NH₂/NH-terminated amorphous Si₃N₄ (4.3 NH₂/nm², 4.3 NH/nm²), reaction OctSH → C8H17S* + H* (by S-H scission, opening one of the surface's Si-N bonds; OctSH = 1-octanethiol), A = 2.33 nm² per cell by r2SCAN+rVV10 (remark: not checked against measurements; its edge-sharing tetrahedra may be unusually reactive; one patch of a glass that a learned potential made; the slab has a lower form) → reaction energy (from the separated reactants to the adsorbed products) -0.68 eV
otherwise Cl-covered Ge(001)-2×1, reaction H* + H* → H2(g) (recombinative desorption) at the two atoms of one dimer (Ge-H and Sn-H), 2.56 nm² cell by r2SCAN+rVV10 (remark: the surface rearranged as it relaxed) → H-H distance at the transition state (a bond that the reaction forms) 1.18 Å, Ge-H distance at the transition state (a bond that the reaction breaks) 1.66 Å, Sn-H distance at the transition state (a bond that the reaction breaks) 2.43 Å, lower bound on the transition state's imaginary frequency 1247 cm-1
amorphous mixed oxide of indium, gallium and zinc in the atomic proportions 5:1:3, O atom (neighbours Zn at 1.88 Å (which has 4 O), Zn at 1.91 Å (4 O), In at 2.07 Å (5 O); 3.73 Å from the defect) at an O vacancy (charge 0; the missing O was bonded to 3 In; nearest metals In at 2.0 Å, Zn at 2.2 Å, In at 2.4 Å, In at 2.5 Å and In at 2.9 Å) by DFT-r2SCAN (remark: not checked against measurements; a learned potential made the glass; the structure isn't a minimum in HSE06; it may ionize in a larger cell; with the core hole its sign may differ) → initial-state O 1s binding-energy shift (relative to its element's mean in the defect-free film) -1.01 eV, initial-state O 1s binding-energy shift (relative to the same atom without the defect) -0.74 eV
amorphous mixed oxide of indium, gallium and zinc in the atomic proportions 3:1:2, O atom (bonded to 3 In and 1 Zn; to 2 In and 1 Zn without the defect; 2.93 Å from the defect) at interstitial H (charge -1; as H on metal; nearest metals Ga at 1.6 Å, Zn at 2.1 Å, In at 3.1 Å, Zn at 3.2 Å and In at 3.3 Å) by LAK on r2SCAN geometries (remark: such values missed their lab check; a learned potential made the glass; usually not the lowest form at this charge; includes a lasting rearrangement of the glass) → quadrupole coupling C_Q of ¹⁷O -2.59 MHz
C14 ReBe₂, (101̄1)-oriented single crystal, current in the (101̄1) plane at 90° to [1̄21̄0], completely diffuse boundary scattering at the surfaces by r2SCAN + a Boltzmann size-effect model (remark: not checked against measurements; its bulk resistivity comes from a calculation that missed its lab check) → square-wire resistivity at 295 K (5 nm wide) 27.6 μΩ cm, square-wire resistivity at 295 K (10 nm wide) 20.1 μΩ cm, square-wire resistivity at 295 K (20 nm wide) 16.3 μΩ cm
gas-phase reaction Ru(EtCp)Me(CO)2 → Ru(EtCp)Me(CO) + CO by PBE0-D3(BJ) → Ru-C distance to the leaving ligand in the reactant 1.854 Å, total Wiberg-Mayer bond order to the leaving ligand 1.08, relaxed force constant of the bond that breaks 346 N/m, Bader charge on the leaving ligand in the reactant -0.18 e, electronic dissociation energy to unrelaxed fragments 268 kJ/mol
a shorted capacitor of polar (Pca21) Hf0.5Zr0.5O2 (001) between O-ended RuO2(100) electrodes, 8 cation planes thick, ordered alloy, rutile RuO2 strained to fit the film, abrupt single-domain model, polarization counted from cubic fluorite, polarized from bottom to top, with one O moved from the film's outermost layer into the electrode at the top interface, one per 79 Å², neutral cell by r2SCAN+rVV10 (remark: not checked against measurements; the moved atom left the layer that it was put in; the defect is spread over several sites; the film became distorted at an interface) → distance from the emptied site to the nearest Ru (after relaxation) 1.94 Å, distance from the emptied site to the nearest O (after relaxation) 2.32 Å, distance from the emptied site to the nearest Hf (after relaxation) 2.11 Å, distance from the moved O to the nearest Zr (after relaxation) 2.10 Å, distance from the moved O to the nearest Ru (after relaxation) 1.93 Å, distance from the moved O to the nearest O (after relaxation) 2.21 Å
B-Nb₂O₅ [C2/c], chlorine in an interstitial position by r2SCAN with HSE06 band edges (remark: a lower state may be missing; an unsure finite-size correction; the host's gap is unsure) → transition level above valence band (+5/+1) 1.42 eV, transition level below conduction band (+5/+1) 2.64 eV
w-ZnSe with a 180° domain wall on (112̄0), armchair inversion domain boundary, -3% biaxial strain perpendicular to the c axis by r2SCAN+rVV10 (remark: this method missed its lab check) → expansion across the wall 10 pm
monoclinic Ga₂O₃, arsenic on the oxygen site, O site with Ga coordination number 4 and average bond distance 2.01 Å, supercell moment 0 μB for charge +3, 1 μB for charge +2, metastable atomic arrangement for charge +2 by HISS (remark: it has rearranged away from the named sites; one charge is never the lowest (negative U); the host also self-traps holes; such values missed their lab check) → vertical emission energy if radiative (hole capture at charge +2) 2.07 eV
initially bare anatase TiO2(101), after replacing 5.2 O per nm² by S, surface area of 1.16 nm² per cell by HSE06//r2SCAN+rVV10 → shift of the vacuum level from the unmodified surface (against the potential deep in the slab) 0.80 eV
CH₃C(CH₂)CH₂(ads) → CH₃C(CH)CH₂(ads) + H(ads) on IrAl(110) with mixed Al/Ir termination by rev-vdW-DF2 (remark: not checked against measurements) → reaction energy (each species adsorbed separately) 0.10 eV
dissociation of adsorbed SiI₂ into SiI* and I* on Si-terminated NbSi₂(101̄2) by harmonic transition-state theory on rev-vdW-DF2 (remark: this method missed its lab check on barriers; a pose with a barely broken bond is lower) → log10 of the backward rate constant in s⁻¹ (300 °C, per site at unit coverages) 3.9
CH₂CHCHC(ads) → CHCHCHC(ads) + H(ads) on Al-terminated θ-phase CuAl₂(001) by optB88-vdW//rev-vdW-DF2 (remark: the same calculation in rev-vdW-DF2 missed its lab check) → activation barrier from the adsorbed reactant 1.31 eV
HfF4 adsorbed on amorphous SiO2 with 2.1 OSiMe3 and 2.1 OH per nm², coverage 0.69 per nm², intact by RPBE-D3//r2SCAN+rVV10 (remark: not checked against measurements; distant slab atoms move, so it may depend on the cell's size; one small patch, and a learned potential made the glass; the surface is metastable, as it has a lower form) → adsorption energy (negative if bound) -0.82 eV
dissociative attachment process e + SbHF₂ → H + SbF₂⁻ in the gas phase by r2SCAN-D4//ωB97X-D3(BJ) (remark: not checked against measurements) → thermochemical threshold energy at 0 K 1.36 eV
sinoite (Si₂N₂O), vacancy-vacancy pair (V_Si–V_O), charge 0, spin 1, about C1 symmetry, nucleus: N with 2 Si at 1.70 to 1.71 Å, 3.0 Å from the atom with the most spin by DFT-HSE06 (remark: the ground state is unsure) → isotropic ¹⁴N hyperfine coupling a 21.9 MHz, axial ¹⁴N hyperfine coupling b (A∥ = a + 2b) 17.1 MHz, quadrupole coupling eQVzz/h of ¹⁴N 4.55 MHz, field-gradient asymmetry η 0.58, net spin on the atom (in its Voronoi cell) 0.753 electrons, net s spin on the atom (in its PAW sphere) 0.025 electrons
O in place of one Sc atom 0.2 Å below the Al/Sc-terminated Al3Sc(111) surface, O relaxes off the site by r2SCAN+rVV10 on rescaled rev-vdW-DF2 geometries (remark: the same calculation in rev-vdW-DF2 missed its lab check on pure metals; metastable, as a structure with a displaced host atom lies lower) → substitution energy (O taken from gaseous H2O minus H2, Sc returned to solid Sc) 0.59 eV, segregation energy (from the like site 4.9 Å deep, negative if this site is favored) -1.34 eV
amorphous mixed oxide of indium, gallium and zinc in the atomic proportions 1:1:2, In atom (bonded to 5 O; to 6 O without the defect; 3.79 Å from the defect) at an O vacancy (charge 0; the missing O was bonded to 2 In and 1 Ga; nearest metals In at 2.0 Å, In at 2.4 Å, Ga at 2.6 Å, Zn at 3.1 Å and In at 3.8 Å) by DFT-r2SCAN (remark: not checked against measurements; a learned potential made the glass; with the core hole its sign may differ) → initial-state In 1s binding-energy shift (relative to its element's mean in the defect-free film) 0.60 eV, initial-state In 1s binding-energy shift (relative to the same atom without the defect) 0.29 eV
the gas-phase dissociative electron attachment e⁻ + B(SH)3 → B(SH)2⁻ + SH by r2SCAN-D4//ωB97X-D3(BJ) (remark: not checked against measurements) → thermochemical threshold energy at 0 K 3.12 eV
gas-phase reaction Si(iBu)(OMe)3 → Si(OMe)3 + iBu by a collision-limit estimate on r2SCAN-D4//PBE0-D3(BJ) (remark: not checked against measurements) → log10 of an upper bound on the high-pressure rate constant in s⁻¹ (200 °C) -18.7, log10 of an upper bound on the high-pressure rate constant in s⁻¹ (300 °C) -11.8, log10 of an upper bound on the high-pressure rate constant in s⁻¹ (400 °C) -7.0
A15 Mo₃Sn [Pm3̄n], cell and coordinates from the r²SCAN meta-GGA by DFT-HSE06 → product ρλ of resistivity and mean free path (constant mean free path) 9.93 ×10⁻¹⁶ Ω m²
dipolar dissociation (DD) channel e⁻ + SiH(OH)₂ → [OH]⁻ + [SiH(OH)]⁺ + e⁻ (gas phase) by PBE0-D3(BJ)//ωB97X-D3(BJ) (remark: not checked against measurements) → thermochemical threshold energy at 0 K 11.00 eV
bare (0001)-oriented ruthenium surface, C atom (bonded to 2 H and 2 C; one of 2 alike) of intact adsorbed BuNH2, adsorbate coverage of 0.99 per nm² by RPBE ΔSCF on r2SCAN+rVV10 geometries (remark: its lab check passed, but had no case like this) → core-level C 1s binding energy (from the Fermi level, calibrated to one measured line) 284.80 eV